Computed values

| compound | case | method | remark | ¹⁷O quadrupole coupling constant (C_Q) [MHz] |
|---|---|---|---|---|
| a-InGaZnO4 at a low density of 4.75 g/cm³ | O atom (bonded to 2 In and 1 Zn at 1.95 to 2.09 Å), defect-free, melt-quenched sample 4 | r2SCAN with semicore states | such values missed their lab check; a learned potential made the glass | 5.46 |